{"formula": "Y2PbC", "sg": "No. 194", "xc": "r2SCAN+SOC", "density of states within about 0.2 eV of the Fermi level [states/eV per atom]": 0.394}
{"formula": "TiMo2Si2C5", "sg": "P3m1", "xc": "GGA-PBEsol", "density of states within about 0.2 eV of the Fermi level [states/eV per atom]": 0.433}
{"formula": "Ca2LaPt2PdGe3", "sg": "No. 38", "xc": "GGA-PBEsol", "density of states within about 0.2 eV of the Fermi level [states/eV per atom]": 0.513, "shear modulus (Hill average) [GPa]": 39.82, "Young's modulus (Hill average) [GPa]": 105.0, "Poisson's ratio (Hill average)": 0.318, "longitudinal speed of sound in a polycrystal [km/s]": 4.135, "transverse speed of sound in a polycrystal [km/s]": 2.135}
{"formula": "K2Al2O2TeS", "sg": "No. 25", "xc": "r²SCAN", "density of states within about 0.2 eV of the Fermi level [states/eV per atom]": 0.164}
{"formula": "TiNi4In3", "sg": "No. 139", "xc": "BEEF-vdW", "density of states within about 0.2 eV of the Fermi level [states/eV per atom]": 0.465}
{"formula": "ScHfPt4Si2", "sg": "Amm2", "xc": "DFT-LDA", "density of states within about 0.2 eV of the Fermi level [states/eV per atom]": 0.329}
{"formula": "BaZnCd6", "sg": "No. 123", "xc": "r²SCAN", "density of states within about 0.2 eV of the Fermi level [states/eV per atom]": 0.438}
{"formula": "IrAgCu2", "sg": "P2/m", "xc": "WC", "density of states within about 0.2 eV of the Fermi level [states/eV per atom]": 0.703, "mean Fermi velocity [10⁵ m/s]": 3.953}